Pd2AuCu2 (C2/m) | rev-vdW-DF2 | calculated Eg: 0.00 eV
Co3Al2B2 (Cmmm) | HSE06 | mean atomic volume: 9.4 Å3/atom
Y2Rh2Cu (Immm) | HSE06 (remark: without LO-TO splitting) | top zone-centre optical mode: 217 cm⁻¹
AlAu (Cm) | HSE12s+SOC | calculated Eg: 0.00 eV [experimental value: AlAu (monoclinic B31, P21/m): band gap 0 eV (metallic, no gap)]
GeSe2 (P3_121) | r2SCAN | lowest optical phonon frequency at Γ (imaginary shown as negative): 30.46 cm⁻¹
TaO (P4/nmm), +2.4% uniaxial strain along [001], other dimensions held | optPBE-vdW | calculated Eg: 0.00 eV
TiRhIrIn (F-43m) | r2SCAN+rVV10 | mean density of states in a window of roughly ±0.2 eV centred on EF: 0.887 states/eV per atom | mean Fermi speed: 2.762 10⁵ m/s
Sc3Al4Ge2 (P-62m) | LAK | mean density of states in a window of roughly ±0.2 eV centred on EF: 0.468 states/eV per atom